Q: What does hybrid DFT (HSE06) give for tetragonal SrHfPt intermetallic (#129)?
A: The B0 is 55 GPa.

Q: What does PET-MAD-S 1.6 (machine-learned potential) give for tetragonal V₂Al₃ intermetallic (#83)?
A: The B0 is 127 GPa.

Q: What does DFT (PBEsol) give for tetragonal Ag₂GaBSe₄ (#82)?
A: The B0 is 70 GPa.

Task: estimate the DFT (PBEsol) result for trigonal Cs₆OSe₂ (#164).
Answer: B0 17 GPa

Task: estimate the DFT (PBEsol) result for tetragonal magnesium zinc selenide (MgZn₄Se₅) (#119).
Answer: B0 61 GPa

Task: estimate the PET-OMat-S (machine-learned potential) result for rhombohedral Cs₄PI (#166).
Answer: B0 6 GPa

Q: What does DFT (PBEsol) give for YAu3Ge (P4mm)?
A: The B0 is 121 GPa.

Q: What does DFT (PBEsol) give for PbGe7 (I-42m)?
A: The B0 is 59 GPa.